Simulation summary

CuNi2Sn (P4/mmm) by PET-OMat-S (machine-learned potential) => shear modulus (Hill average) 56.90 GPa, Young's modulus (Hill average) 151.2 GPa, elastic constant C11 209.4 GPa, elastic constant C12 104.6 GPa, elastic constant C13 125.3 GPa, elastic constant C33 192.0 GPa
tetragonal ordered NaBr₀.₅I₀.₅ (P4/mmm) by PBEsol+D3 => shear modulus (Hill average) 11.72 GPa, Young's modulus (Hill average) 29.77 GPa, energy relative to the Imma structure 6.24 meV/atom, Poisson's ratio (Hill average) 0.270, longitudinal speed of sound in a polycrystal 3.185 km/s
Zr2AlO (P63/mmc), on the lattice of Ti2AlO by MACE-MPA-0 (machine-learned potential) => shear modulus (Hill average) 49.39 GPa, Young's modulus (Hill average) 140.4 GPa, elastic constant C11 288.6 GPa, elastic constant C12 267.7 GPa, elastic constant C13 328.5 GPa, elastic constant C33 543.4 GPa
orthorhombic Ta₂MoO₈ (Cmmm) by PET-OMAD-S (machine-learned potential) => shear modulus (Hill average) 73.56 GPa, Young's modulus (Hill average) 198.7 GPa, Poisson's ratio (Hill average) 0.350, longitudinal speed of sound in a polycrystal 7.041 km/s, transverse speed of sound in a polycrystal 3.381 km/s, elastic Debye temperature 472.5 K
Co3Ni (Pmmn) by SevenNet-l3i5 (machine-learned potential) => shear modulus (Hill average) 71.34 GPa, Young's modulus (Hill average) 184.3 GPa, Poisson's ratio (Hill average) 0.291, longitudinal speed of sound in a polycrystal 5.178 km/s, transverse speed of sound in a polycrystal 2.809 km/s, elastic Debye temperature 422.0 K
monoclinic Ag₂CoAu₉ (C2/m) by MACE-MPA-0 (machine-learned potential) => shear modulus (Hill average) 24.08 GPa, Young's modulus (Hill average) 67.85 GPa, Poisson's ratio (Hill average) 0.409, longitudinal speed of sound in a polycrystal 3.112 km/s, transverse speed of sound in a polycrystal 1.221 km/s, elastic Debye temperature 158.6 K
tetragonal Cr₂FeGaN (P4/mmm) by PET-OMat-S (machine-learned potential) => shear modulus (Hill average) 98.96 GPa, Young's modulus (Hill average) 244.7 GPa, elastic constant C11 325.1 GPa, elastic constant C12 28.10 GPa, elastic constant C13 89.32 GPa, elastic constant C33 336.2 GPa
SrMnIn3 (Pm-3m) by DFT-PBEsol => shear modulus (Hill average) 26.10 GPa, Young's modulus (Hill average) 67.04 GPa, highest zone-centre vibration of the computed cell 294.4 cm⁻¹, largest spin moment on one atom 2.354 μB, Poisson's ratio (Hill average) 0.285, longitudinal speed of sound in a polycrystal 3.715 km/s
rhombohedral Pd₂AuBi₄ (R3̄m) by MACE-MPA-0 (machine-learned potential) => shear modulus (Hill average) 15.58 GPa, Young's modulus (Hill average) 43.08 GPa, elastic constant C11 80.26 GPa, elastic constant C12 55.42 GPa, elastic constant C13 48.59 GPa, elastic constant C33 86.91 GPa
FeCo5Zn2 (I4/mmm) by MACE-MPA-0 (machine-learned potential) => shear modulus (Hill average) 68.30 GPa, Young's modulus (Hill average) 181.4 GPa, elastic constant C11 315.2 GPa, elastic constant C12 60.31 GPa, elastic constant C13 159.3 GPa, elastic constant C33 194.2 GPa
rhombohedral FrK₂Ag₃Sb₂ (R3̄m) by DFT-r2SCAN => shear modulus (Hill average) 11.53 GPa, Young's modulus (Hill average) 29.21 GPa, elastic constant C11 34.37 GPa, elastic constant C12 13.21 GPa, elastic constant C13 15.15 GPa
Nd2Cu2Cd (Immm) by PET-OMat-S (machine-learned potential) => shear modulus (Hill average) 19.69 GPa, Young's modulus (Hill average) 53.26 GPa, Poisson's ratio (Hill average) 0.352, longitudinal speed of sound in a polycrystal 3.348 km/s, transverse speed of sound in a polycrystal 1.598 km/s, elastic Debye temperature 188.9 K
rhombohedral WAl₂Mo₂C₅ (R3m) by PET-OMAD-S (machine-learned potential) => shear modulus (Hill average) 97.05 GPa, Young's modulus (Hill average) 259.0 GPa, elastic constant C11 399.1 GPa, elastic constant C12 173.3 GPa, elastic constant C13 188.3 GPa, elastic constant C33 449.9 GPa
hexagonal Zr₄C₂SbS (P6̄m2) by SevenNet-l3i5 (machine-learned potential) => shear modulus (Hill average) 59.46 GPa, Young's modulus (Hill average) 157.2 GPa, elastic constant C11 222.1 GPa, elastic constant C12 98.68 GPa, elastic constant C13 113.8 GPa, elastic constant C33 227.0 GPa
orthorhombic ZrTi₂C (Cmmm) by PET-OMat-S (machine-learned potential) => shear modulus (Hill average) 55.08 GPa, Young's modulus (Hill average) 142.8 GPa, Poisson's ratio (Hill average) 0.296, longitudinal speed of sound in a polycrystal 6.076 km/s, transverse speed of sound in a polycrystal 3.269 km/s, elastic Debye temperature 431.0 K
monoclinic Co₄NiPt₃ (Cm) by MACE-MPA-0 (machine-learned potential) => shear modulus (Hill average) 78.09 GPa, Young's modulus (Hill average) 209.8 GPa, Poisson's ratio (Hill average) 0.344, longitudinal speed of sound in a polycrystal 4.827 km/s, transverse speed of sound in a polycrystal 2.356 km/s, elastic Debye temperature 335.3 K
orthorhombic PtAgCuAl (Pmmm) by PET-OMat-S (machine-learned potential) => shear modulus (Hill average) 40.84 GPa, Young's modulus (Hill average) 112.0 GPa, Poisson's ratio (Hill average) 0.372, longitudinal speed of sound in a polycrystal 4.249 km/s, transverse speed of sound in a polycrystal 1.920 km/s, elastic Debye temperature 262.9 K
Ga4PAsBiSb (Pm) by PET-MAD-S 1.6+D3(BJ) (machine-learned potential) => shear modulus (Hill average) 34.08 GPa, Young's modulus (Hill average) 85.29 GPa, Poisson's ratio (Hill average) 0.251, longitudinal speed of sound in a polycrystal 4.182 km/s, transverse speed of sound in a polycrystal 2.410 km/s, elastic Debye temperature 271.3 K
orthorhombic YTiNi (Pnma), in the unit cell of ScTiNi by SevenNet-l3i5 (machine-learned potential) (remark: doubtful: it relaxed to a cell whose proportions differ from the given one's by over 8%) => shear modulus (Hill average) 26.69 GPa, Young's modulus (Hill average) 74.95 GPa, Poisson's ratio (Hill average) 0.404, longitudinal speed of sound in a polycrystal 5.133 km/s, transverse speed of sound in a polycrystal 2.057 km/s, elastic Debye temperature 269.0 K
tetragonal Mg₂CuAlS₄ (I4̄2m), in the unit cell of Mg₂CuAlSe₄ by DFT-r2SCAN => shear modulus (Hill average) 21.15 GPa, Young's modulus (Hill average) 52.19 GPa, elastic constant C11 54.22 GPa, elastic constant C12 19.09 GPa, elastic constant C13 21.36 GPa
monoclinic yttrium disulfide (C2/m), in the unit cell of LuS₂ by DFT-PBEsol => shear modulus (Hill average) 32.04 GPa, Young's modulus (Hill average) 86.44 GPa, Poisson's ratio (Hill average) 0.349, longitudinal speed of sound in a polycrystal 5.832 km/s, transverse speed of sound in a polycrystal 2.811 km/s
orthorhombic LuMoN₃ (Ama2) by PET-OMAD-S (machine-learned potential) => shear modulus (Hill average) 63.10 GPa, Young's modulus (Hill average) 160.4 GPa, Poisson's ratio (Hill average) 0.271, longitudinal speed of sound in a polycrystal 5.157 km/s, transverse speed of sound in a polycrystal 2.891 km/s, elastic Debye temperature 399.7 K
trigonal Fe₃RhPt₂ (P3m1) by MACE-MPA-0 (machine-learned potential) => shear modulus (Hill average) 51.67 GPa, Young's modulus (Hill average) 141.0 GPa, elastic constant C11 289.1 GPa, elastic constant C12 162.9 GPa, elastic constant C13 102.0 GPa, elastic constant C33 259.6 GPa
monoclinic ZrTeSe₄ (C2/m) by PET-MAD-S 1.6+D3(BJ) (machine-learned potential) => shear modulus (Hill average) 18.05 GPa, Young's modulus (Hill average) 44.91 GPa, Poisson's ratio (Hill average) 0.244
orthorhombic ScZr₂Ag₃Al₃ (Amm2) by PET-MAD-S 1.6 (machine-learned potential) => shear modulus (Hill average) 49.30 GPa, Young's modulus (Hill average) 127.6 GPa, Poisson's ratio (Hill average) 0.294, longitudinal speed of sound in a polycrystal 5.204 km/s, transverse speed of sound in a polycrystal 2.809 km/s, elastic Debye temperature 351.9 K
tetragonal La₂Ni₄GaSi₃ (P4̄m2) by MACE-MPA-0 (machine-learned potential) => shear modulus (Hill average) 45.70 GPa, Young's modulus (Hill average) 119.0 GPa, elastic constant C11 175.0 GPa, elastic constant C12 43.48 GPa, elastic constant C13 79.06 GPa, elastic constant C33 147.3 GPa
monoclinic YIn₂BiTe₄ (P2/m) by DFT-PBEsol (remark: doubtful: differences from other cells or methods may come from unequal k-meshes, smearings or other settings) => shear modulus (Hill average) 20.04 GPa, Young's modulus (Hill average) 50.48 GPa
WPSe5 (C2/c) by PET-MAD-S 1.6 (machine-learned potential) => shear modulus (Hill average) 23.55 GPa, Young's modulus (Hill average) 59.62 GPa, Poisson's ratio (Hill average) 0.266, longitudinal speed of sound in a polycrystal 3.552 km/s, transverse speed of sound in a polycrystal 2.005 km/s, elastic Debye temperature 228.0 K
monoclinic C₁₄H₈S₂ (P2₁/c), in the unit cell of C₁₄H₈Se₂ by r2SCAN+D3(BJ) => shear modulus (Hill average) 3.04 GPa, Young's modulus (Hill average) 7.92 GPa, Poisson's ratio (Hill average) 0.301
tetragonal Pt₂Ni₃ (I4/mmm) by EAM (force field) => shear modulus (Hill average) 56.72 GPa, Young's modulus (Hill average) 155.3 GPa, elastic constant C11 287.3 GPa, elastic constant C12 141.7 GPa, elastic constant C13 178.9 GPa, elastic constant C33 211.8 GPa
orthorhombic Ba₂Mg₆Si₂Ge (Imm2) by PET-OMat-S (machine-learned potential) => shear modulus (Hill average) 29.77 GPa, Young's modulus (Hill average) 71.49 GPa, highest zone-centre vibration of the computed cell 303.1 cm⁻¹, energy relative to the Amm2 order 0.174 meV/atom, Poisson's ratio (Hill average) 0.201, longitudinal speed of sound in a polycrystal 5.016 km/s
trigonal La₂Au₆Zn (P3̄m1) by PET-MAD-S 1.6 (machine-learned potential) => shear modulus (Hill average) 12.61 GPa, Young's modulus (Hill average) 36.20 GPa, elastic constant C11 107.0 GPa, elastic constant C12 77.76 GPa, elastic constant C13 88.32 GPa, elastic constant C33 129.9 GPa